First-principles data

| Formula | System | Method | Remark | Result |
|---|---|---|---|---|
| amorphous HfO2 with 6.7 OH per nm² | inhibitor layer of aniline (bound by aniline + OH* → C6H6N* + H2O), 1.19 nm² cell | rev-vdW-DF2//r²SCAN+rVV10 | r2SCAN+rVV10 missed its lab check on layers' densities and losses; one patch of a glass that a learned potential made; the full layer is unfavourable at 200 °C and 100 Pa | saturated surface coverage, with filling stopped when sites run out or the energy gain per further molecule is more than 0.6 eV below that of the first 4.2 molecules per nm² |
| bare TiN(100) surface | inhibitor layer of butylamine (bound by BuNH2 → C4H10N* + ½ H2), 1.78 nm² cell | r²SCAN+rVV10 | this method missed its lab check on layers' densities and losses | saturated surface coverage, with filling stopped when sites run out or the energy gain per further molecule is more than 0.5 eV below that of the first 5.6 molecules per nm² |
| clean W(110) | inhibitor layer of 1,3-dimethylimidazol-2-ylidene (bound by IMe → C5H7N2* + ½ H2), 1.48 nm² cell | optB88-vdW//r²SCAN+rVV10 | r2SCAN+rVV10 missed its lab check on layers' densities and losses; the full layer is bonded otherwise than a lone molecule | saturated surface coverage, with filling stopped when sites run out or the energy gain per further molecule is more than 2.0 eV below that of the first 4.0 molecules per nm² |
| amorphous SiO2 surface bearing 4.1 OH groups per nm² | inhibitor layer of 1,3-dimethylimidazol-2-ylidene (bound by IMe + H* → C5H9N2*), 1.45 nm² cell | r²SCAN+rVV10 | this method missed its lab check on layers' densities and losses; one more molecule would fit; one patch of a glass that a learned potential made; the slab has a lower form | saturated surface coverage, with filling stopped when sites run out or the energy gain per further molecule is more than 0.6 eV below that of the first 0.7 molecules per nm² |
| clean Cu(111) | inhibitor layer of methoxytrimethylsilane (bound by SiMe3(OMe) → SiC4H11O* + ½ H2), 1.48 nm² cell | optB88-vdW//r²SCAN+rVV10 | r2SCAN+rVV10 missed its lab check on layers' densities and losses; the full layer is bonded otherwise than a lone molecule; the full layer is unfavourable at 200 °C and 100 Pa; this layer may not form | saturated surface coverage, with filling stopped when sites run out or the energy gain per further molecule is more than 0.5 eV below that of the first 2.7 molecules per nm² |
| clean Mo(110) | inhibitor layer of 2,2,6,6-tetramethyl-3,5-heptanedione (enol) (bound by Hthd → C11H19O2* + ½ H2), 1.54 nm² cell | r²SCAN+rVV10 | this method missed its lab check on layers' densities and losses | saturated surface coverage, with filling stopped when sites run out or the energy gain per further molecule is more than 2.0 eV below that of the first 1.3 molecules per nm² |
| amorphous Al2O3 surface bearing 7.2 OH groups per nm² | inhibitor layer of trichloro(propyl)silane (bound by Si(nPr)Cl3 + H* → SiC3H7Cl2* + HCl), 1.11 nm² cell | HSE06-D3(BJ)//r²SCAN+rVV10 | r2SCAN+rVV10 missed its lab check on layers' densities and losses; one patch of a glass that a learned potential made; the slab has a lower form | saturated surface coverage, with filling stopped when sites run out or the energy gain per further molecule is more than 0.8 eV below that of the first 2.7 molecules per nm² |
| amorphous Si3N4 with 4.3 NH2 and 4.3 NH per nm² | inhibitor layer of octylphosphonic acid (bound by OctPO3H2 + NH2* → PC8H18O3* + NH3), 1.16 nm² cell | optB88-vdW//r²SCAN+rVV10 | r2SCAN+rVV10 missed its lab check on layers' densities and losses; one patch of a glass that a learned potential made; the slab has a lower form | saturated surface coverage, with filling stopped when sites run out or the energy gain per further molecule is more than 1.0 eV below that of the first 4.3 molecules per nm² |
| bare Ru(0001) | inhibitor layer of CF3COOH (bound by CF3COOH → C2O2F3* + ½ H2), 1.57 nm² cell | r²SCAN+rVV10 | this method missed its lab check on layers' densities and losses | saturated surface coverage, with filling stopped when sites run out or the energy gain per further molecule is more than 1.1 eV below that of the first 6.3 molecules per nm² |